Calculated properties

According to r2SCAN meta-GGA, diffusive transport of gold along the Rh(111)/TiN(111) coincidence interface (TiN terminated by Ti) (coincidence-site match of 16:13 surface cells, θ = 13.9°, TiN strain -0.4%, -0.4%) (remark: this method missed its lab check; an idealized interface; metastable, as the host can rebuild around the defect) has an energy of the pair of substitutional Au and a vacancy on Rh sites above the most stable state of Au there of 1.29 eV.